Calculated properties

In2SiGeO7 [P21] by AM05 (remark: doubtful: it includes the strain energy of another functional's geometry) => alloy formation enthalpy from the P21/c parent compounds In2Si2O7 and In2Ge2O7 6.623 meV per atom